MACE-MPA-0+D3(BJ) (machine-learned potential) predicts that rhombohedral Na3TeO3F3 in R3 (at 6 gigapascals) (remark: without LO-TO splitting) has a highest zone-center phonon of 781 cm-1.